gaseous ReO3Br⁻, doublet, anion of: bromotrioxorhenium by ωB97X-D3(BJ) => minimum Re–O distance between central atom and ligand 1.716 Å, longest centre–ligand distance r_max(Re–O) 1.760 Å, Re–Br distance 2.485 Å, minimum bond angle θ(Br–Re–O) 91 degrees, widest Br–Re–O angle 113 degrees, narrowest O–Re–O angle 110 degrees
gaseous ReO3H⁻, doublet, anion of: hydridotrioxorhenium by ωB97X-D3(BJ) => minimum Re–O distance between central atom and ligand 1.732 Å, longest centre–ligand distance r_max(Re–O) 1.774 Å, Re–H distance 1.667 Å, minimum bond angle θ(H–Re–O) 96 degrees, widest H–Re–O angle 105 degrees, narrowest O–Re–O angle 111 degrees
gaseous ReO3(OH)⁺, doublet, cation of: hydroxotrioxorhenium by ωB97X-D3(BJ) => minimum Re–O distance between central atom and ligand 1.658 Å, longest centre–ligand distance r_max(Re–O) 1.833 Å, narrowest O–Re–O angle 104 degrees, largest oxygen–rhenium–oxygen bond angle 113 degrees
gaseous ReO3Me⁺, doublet, rearranged, cation of: methyltrioxorhenium by ωB97X-D3(BJ) => Re-O distance (min.) 1.663 Å, Re–C distance 3.172 Å